Computed values

Calculations on In₅AlP₂As₄ [P4mm] (-1% uniaxial strain parallel to [110]) with DFT (PBEsol) yield an average volume per atom of 21 Å3/atom.
With PET-OMat-S (machine-learned potential), we obtain for BaMoS₄ [I4₁/a] an average volume per atom of 29 Å3/atom.
Calculations on a two-dimensional structure of Pb₂SeTe (in the Sn₂SeTe lattice) with DFT (r2SCAN) (remark: doubtful) yield a CBM depth below vacuum of 3.6 eV.
Calculations on Ta3Au5 [P4/mmm] with SevenNet-0 (machine-learned potential) yield a C44 of 39.74 GPa and a Poisson's ratio (Voigt–Reuss–Hill average) of 0.446.
Calculations on PtNi₇ [P-6m2] (under uniaxial strain of +1.5% in the [11-20] direction, other dimensions fixed) with hybrid DFT (HSE06) (remark: doubtful: the cell isn't fully relaxed) yield a net magnetization of 0.9 μB per atom.
Calculations on V₅AlC₂ [Immm] with DFT (PBEsol) yield a formation energy per atom of -0.4 eV per atom.
Calculations on U₂RhCd₈ [P4/mmm] with PBEsol+SOC yield a density of states N(E) averaged over approximately E_F ± 0.4 eV of 1.070 states/eV per atom.
With CAM-B3LYP, we obtain for YLiO₂ [P6₃/mmc] a calculated minimum direct band gap of 8.021 eV.